Computed values

## rhombohedral Ru₂Rb₃O₆ (space group R3)
r²SCAN results
hole mass (along c): 6.7 m_e

## DyRuSi (space group Pnma)
r²SCAN results
elastic constant (C44): 69.8 GPa
elastic constant (C55): 48.2 GPa
elastic constant (C66): 85.8 GPa

## CsK2Ag3Sb2 (space group R-3m)
r²SCAN+rVV10 results
volume: 31.7 Å³/atom

## tetragonal AlPt₄Ca₂Si₃ (space group P-4m2)
r²SCAN results
reflectance (450 nm): 45 %
reflectance (550 nm): 59 %
reflectance (633 nm): 65 %
reflectance (650 nm): 66 %

## Li2SnP6O18 (space group P1)
r²SCAN results
energy of formation: -2.25 eV/atom

## rhombohedral NbHfCN (space group R3m)
r²SCAN results
electrons per atom (filled shells, Hf 5d): 2.5
band centre from the Fermi level (filled shells, Hf 5d): -4.60 eV
electrons per atom (filled shells, Nb 4d): 3.6
band centre from the Fermi level (filled shells, Nb 4d): -4.10 eV
electrons per atom (filled shells, C 2p): 3.3
band centre from the Fermi level (filled shells, C 2p): -4.33 eV

## AgVP2Se6 (space group P1)
r²SCAN+rVV10 results
mean electron mass: 8.60 m_e

## cubic Cd₃AgRb₄F₁₂ (space group Im-3m)
r²SCAN results
distance to the next valence band of its spin: 0.28 eV